When the gas-phase dissociative ionization e⁻ + Hf(NCO)2 → Hf(NCO)⁺ + NCO + 2 e⁻ is calculated with B2GP-PLYP-D3(BJ)//ωB97X-D3(BJ) (remark: not checked against measurements), the thermochemical threshold at 0 K is 12.26 eV.

We ran CCSD(T)//ωB97X-D3(BJ) on the gas-phase dissociative ionization e⁻ + GeH2(iPr) → GeH2⁺ (as loosely held pieces) + iPr + 2 e⁻ (remark: not checked against measurements) and found that its thermochemical threshold at 0 K is 10.79 eV.

We ran ωB97M-V//ωB97X-D3(BJ) on electron-impact ion-pair formation from gas-phase ZrCl₃(NH₂) giving ZrCl₂(NH₂)⁺ and Cl⁻ (remark: not checked against measurements) and found that its thermochemical threshold at 0 K is 8.51 eV.

We ran PBE0-D3(BJ)//ωB97X-D3(BJ) on the gas-phase dissociative electron attachment e⁻ + CF3CHFCF3 → i-C3F7⁻ + H (parent molecule: 1,1,1,2,3,3,3-heptafluoropropane) (remark: not checked against measurements) and found that its thermochemical threshold at 0 K is 1.79 eV.

When the gas-phase dissociative ionization e⁻ + SF2 → SF⁺ + F + 2 e⁻ is calculated with PBE0-D3(BJ)//ωB97X-D3(BJ) (remark: not checked against measurements), the thermochemical threshold at 0 K is 13.83 eV.

When the gas-phase dissociative ionization e⁻ + Ga(allyl) → Ga⁺ + allyl + 2 e⁻ is calculated with B2GP-PLYP-D3(BJ)//ωB97X-D3(BJ) (remark: not checked against measurements), the thermochemical threshold at 0 K is 8.27 eV.

We ran PBE0-D3(BJ)//ωB97X-D3(BJ) on the gas-phase dissociative electron attachment e⁻ + NiCl2(NHMe2) → NiCl(NHMe2) + Cl⁻ (remark: not checked against measurements) and found that its thermochemical threshold at 0 K is -0.03 eV.

When the gas-phase dissociative electron attachment e⁻ + Ru(allyl)I(CO)2 → RuI(CO)2 + allyl⁻ is calculated with B2GP-PLYP-D3(BJ)//ωB97X-D3(BJ) (remark: not checked against measurements), the thermochemical threshold at 0 K is 2.24 eV.

When electron-impact cracking of COF₂ gas to CF₂⁺ + O + 2e⁻ is calculated with CCSD(T)//ωB97X-D3(BJ) (remark: not checked against measurements), the thermochemical threshold at 0 K is 18.10 eV.

We ran PBE0-D3(BJ)//ωB97X-D3(BJ) on the gas-phase dissociative ionization e⁻ + Co(tBu-dad) → Co⁺ + tBu-dad + 2 e⁻ (tBu-dad: 1,4-di-tert-butyl-1,4-diazabutadiene) (remark: not checked against measurements; a ground state's spin is unsure) and found that its thermochemical threshold at 0 K is 9.72 eV.

When the gas-phase ion-pair formation e⁻ + SiMeI2 → SiMeI⁺ + I⁻ + e⁻ is calculated with PBE0-D3(BJ)//ωB97X-D3(BJ) (remark: not checked against measurements), the thermochemical threshold at 0 K is 7.31 eV.

We ran PBE0-D3(BJ)//ωB97X-D3(BJ) on the gas-phase ion-pair formation e⁻ + HfCp2(OMe)2 → HfCp2(OMe)⁺ + OCH3⁻ + e⁻ (remark: not checked against measurements) and found that its thermochemical threshold at 0 K is 8.12 eV.

When the gas-phase dissociative electron attachment e⁻ + ZnCl2(PMe3) → ZnCl(PMe3) + Cl⁻ is calculated with B2GP-PLYP-D3(BJ)//ωB97X-D3(BJ) (remark: not checked against measurements), the thermochemical threshold at 0 K is 1.14 eV.

When the gas-phase ion-pair formation e⁻ + TaF5(NHMe2) → TaF5⁻ + HNMe2⁺ + e⁻ is calculated with r2SCAN-D4//ωB97X-D3(BJ) (remark: not checked against measurements), the thermochemical threshold at 0 K is 8.38 eV.

We ran r2SCAN-D4//ωB97X-D3(BJ) on the gas-phase dissociative ionization e⁻ + PH2(iPr) → PH2⁺ + iPr + 2 e⁻ (remark: not checked against measurements) and found that its thermochemical threshold at 0 K is 12.66 eV.

When the gas-phase dissociative electron attachment e⁻ + GeCl3(SMe) → GeCl2(SMe)⁻ + Cl is calculated with B2GP-PLYP-D3(BJ)//ωB97X-D3(BJ) (remark: not checked against measurements), the thermochemical threshold at 0 K is 0.45 eV.

We ran B2GP-PLYP-D3(BJ)//ωB97X-D3(BJ) on dissociative electron ionisation of an isolated MoH₄ molecule giving neutral MoH₃, H⁺ and 2 outgoing electrons (remark: not checked against measurements) and found that its thermochemical threshold at 0 K is 15.97 eV.

When the gas-phase dissociative electron attachment e⁻ + TiCpMe3 → TiMe3⁻ + Cp is calculated with B2GP-PLYP-D3(BJ)//ωB97X-D3(BJ) (remark: not checked against measurements; a ground state's spin is unsure), the thermochemical threshold at 0 K is 3.58 eV.

We ran CCSD(T)//ωB97X-D3(BJ) on OH⁻ formation from gaseous RuCl(OH) by electron-induced ion-pair dissociation, leaving RuCl⁺ (remark: not checked against measurements) and found that its thermochemical threshold at 0 K is 10.27 eV.

We ran PBE0-D3(BJ)//ωB97X-D3(BJ) on the gas-phase ion-pair formation e⁻ + AlBr3(OMe2) → AlBr2(OMe2)⁺ + Br⁻ + e⁻ (remark: not checked against measurements) and found that its thermochemical threshold at 0 K is 7.11 eV.

We ran r2SCAN-D4//ωB97X-D3(BJ) on the gas-phase dissociative ionization e⁻ + Zr(MeCp)2Me(OMe) → Zr(MeCp)2(OMe)⁺ + CH3 + 2 e⁻ (remark: not checked against measurements) and found that its thermochemical threshold at 0 K is 7.77 eV.

We ran ωB97M-V//ωB97X-D3(BJ) on the gas-phase dissociative electron attachment e⁻ + RhOCl → RhO + Cl⁻ (remark: not checked against measurements) and found that its thermochemical threshold at 0 K is -0.37 eV.

When the gas-phase dissociative electron attachment e⁻ + Ga(MeCp) → Ga⁻ + MeCp is calculated with r2SCAN-D4//ωB97X-D3(BJ) (remark: not checked against measurements; an atom's spin-orbit lowering may be too small), the thermochemical threshold at 0 K is 3.04 eV.

We ran r2SCAN-D4//ωB97X-D3(BJ) on dissociative electron ionisation of an isolated C₂H₅Br molecule giving neutral CH₂BrCH₂, H⁺ and 2 outgoing electrons (parent molecule: bromoethane) and found that its thermochemical threshold at 0 K is 17.57 eV.

When the gas-phase dissociative ionization e⁻ + GeHMeCl2 → GeHCl2 + CH3⁺ + 2 e⁻ is calculated with PBE0-D3(BJ)//ωB97X-D3(BJ) (remark: not checked against measurements), the thermochemical threshold at 0 K is 13.27 eV.

When electron-impact cracking of LuCl₃ gas to LuCl₂⁺ + Cl + 2e⁻ is calculated with r2SCAN-D4//ωB97X-D3(BJ) (remark: not checked against measurements), the thermochemical threshold at 0 K is 12.19 eV.

When the gas-phase ion-pair formation e⁻ + GaMe(NHtBu) → Ga(NHtBu)⁺ + CH3⁻ + e⁻ is calculated with ωB97M-V//ωB97X-D3(BJ) (remark: not checked against measurements), the thermochemical threshold at 0 K is 8.67 eV.

We ran PBE0-D3(BJ)//ωB97X-D3(BJ) on the gas-phase DEA reaction SnCl₂Br + e⁻ → SnClBr + Cl⁻ (remark: not checked against measurements) and found that its thermochemical threshold at 0 K is -1.56 eV.

We ran PBE0-D3(BJ)//ωB97X-D3(BJ) on the gas-phase dissociative ionization e⁻ + PbF4 → PbF3 + F⁺ + 2 e⁻ (remark: not checked against measurements) and found that its thermochemical threshold at 0 K is 20.31 eV.

When the gas-phase dissociative ionization e⁻ + Ru(PhEt) → Ru⁺ + PhEt + 2 e⁻ (PhEt: ethylbenzene) is calculated with PBE0-D3(BJ)//ωB97X-D3(BJ) (remark: not checked against measurements; an atom's spin-orbit lowering may be too small), the thermochemical threshold at 0 K is 9.11 eV.

We ran ωB97M-V//ωB97X-D3(BJ) on dissociative electron capture by Si(CF₃)₃ in the gas phase giving Si(CF₃)₂ + CF₃⁻ (remark: not checked against measurements) and found that its thermochemical threshold at 0 K is 0.40 eV.

We ran ωB97M-V//ωB97X-D3(BJ) on the gas-phase dissociative ionization e⁻ + B(OiPr)2 → B(OiPr)⁺ + OiPr + 2 e⁻ (remark: not checked against measurements) and found that its thermochemical threshold at 0 K is 12.16 eV.